Computed values

Crystal, Symmetry, Case, Theory, Remark, Result
a-Al2O3 (7.2 OH/nm²), -, "O atom (bonded to C, and to Al of the surface) of intact adsorbed MeCHO, adsorbate coverage of 0.90 per nm²", r2SCAN+rVV10, "one small patch, and a learned potential made the glass; the surface is metastable, as it has a lower form; at best metastable, as a reacted form is lower", bond distance R(O–C) 1.23 angstrom; r(O_ads–Al_surf) 2.00 angstrom; height above the topmost non-hydrogen atom of the adsorbate-free surface -0.1 angstrom
dissociation of adsorbed SiCH3 into adsorbed CH3 and Si on Cu(111), -, -, optB88-vdW//rev-vdW-DF2, the same calculation in rev-vdW-DF2 missed its lab check, activation energy from the adsorbed reactant 1.52 eV
Ni2Si, Pnma, O interstitial migration, RPBE on rescaled r2SCAN geometries, not checked against measurements, migration energy Em along [010] excluding zero-point energy 0.80 eV; energy barrier for [010] diffusion with zero-point vibrational energy from r2SCAN 0.80 eV
gas-phase reaction Ru(C2H5)Cp(CO) + B(OH)(OSiH3)2 → RuH(OB(OSiH3)2)(C2H5)Cp(CO), -, second reactant: a molecular model of boron's hydroxyl; surface modeled: silica, transition-state theory with Eckart tunneling on PW6B95-D3(BJ)//ωB97X-D3(BJ), not checked against measurements, log₁₀ of the second-order rate constant (cm³ molecule⁻¹ s⁻¹) in the infinite-pressure limit at 100 °C -28.1; log₁₀ of the second-order rate constant (cm³ molecule⁻¹ s⁻¹) in the infinite-pressure limit at 200 °C -25.6; log₁₀ of the second-order rate constant (cm³ molecule⁻¹ s⁻¹) in the infinite-pressure limit at 300 °C -24.0; log₁₀ of the second-order rate constant (cm³ molecule⁻¹ s⁻¹) in the infinite-pressure limit at 400 °C -22.8